Calculated properties

Task: estimate the PBEsol result for PbSi5 (space group P3m1).
Answer: near-Fermi-level density of states (DOS, window half-width ≈ 0.2 eV) 0.160 states/eV per atom

Task: estimate the r2SCAN result for IrPdRuSi6 (space group P3m1).
Answer: near-Fermi-level density of states (DOS, window half-width ≈ 0.2 eV) 0.324 states/eV per atom

Task: estimate the PBEsol result for SnTa2 (space group P63/mmc) (constrained to the Ta2Ga lattice).
Answer: near-Fermi-level density of states (DOS, window half-width ≈ 0.2 eV) 0.752 states/eV per atom

Task: estimate the PBE result for ZrTiN2 (space group R-3m).
Answer: near-Fermi-level density of states (DOS, window half-width ≈ 0.2 eV) 0.389 states/eV per atom and Fermi velocity averaged over the Fermi surface 6.765 10⁵ m/s

Task: estimate the optB88-vdW result for manganese arsenide (space group P63/mmc) (initialized in the wurtzite phase) (remark: not the ground state).
Answer: near-Fermi-level density of states (DOS, window half-width ≈ 0.2 eV) 0.935 states/eV per atom, Fermi velocity averaged over the Fermi surface 3.465 10⁵ m/s, spin polarization near EF -18.13 %, maximum spin magnetic moment on a single atom 3.426 μ_B and ΔE relative to Pnma 300.5 meV/atom
Measurements on it find an ordered moment of 2.7 μB (NiAs type, powder, for Mn, 293 K, magnetic form factor extrapolated to zero scattering vector, neutron diffraction).

Q: What does LDA give for InLi2Rh (space group F-43m) (at a pressure of 5 GPa)?
A: The near-Fermi-level density of states (DOS, window half-width ≈ 0.2 eV) is 0.328 states/eV per atom and the Fermi velocity averaged over the Fermi surface is 7.983 10⁵ m/s.

Task: estimate the r2SCAN result for FeI3 (space group P63/mcm).
Answer: near-Fermi-level density of states (DOS, window half-width ≈ 0.2 eV) 0.565 states/eV per atom, spin polarization near EF 23.81 % and maximum spin magnetic moment on a single atom 3.569 μ_B

Task: estimate the revTPSS result for BaPbCu2O4 (space group Amm2).
Answer: near-Fermi-level density of states (DOS, window half-width ≈ 0.2 eV) 0.186 states/eV per atom

Task: estimate the SCAN result for N2TaV (space group P-6m2) ((10-10)-plane biaxial strain: +1.2%) (remark: doubtful).
Answer: near-Fermi-level density of states (DOS, window half-width ≈ 0.2 eV) 0.062 states/eV per atom

Q: What does PBE give for NiPd2Zn (space group P4/mmm) (constrained to the NiCu2Zn lattice)?
A: The near-Fermi-level density of states (DOS, window half-width ≈ 0.2 eV) is 1.015 states/eV per atom, the Fermi velocity averaged over the Fermi surface is 3.182 10⁵ m/s, the spin polarization near EF is -3.63 % and the maximum spin magnetic moment on a single atom is 0.133 μ_B.

Task: estimate the PBE result for Al6NbTa (space group Cmmm) ((010)-plane biaxial strain: -1.5%).
Answer: near-Fermi-level density of states (DOS, window half-width ≈ 0.2 eV) 0.134 states/eV per atom

Task: estimate the PBE result for WReTe4 (space group P-6m2) (at 4 GPa).
Answer: near-Fermi-level density of states (DOS, window half-width ≈ 0.2 eV) 0.640 states/eV per atom